Calculated properties

triclinic Al2 Mn1 Sn1 [P1]; DFT-r2SCAN; volume per atom: 19.6 Å³/atom
monoclinic Al1 Hg2 Li1 Ni4 O8 [P2/m]; r2SCAN+U; net magnetic moment μ: 0.00 μB/atom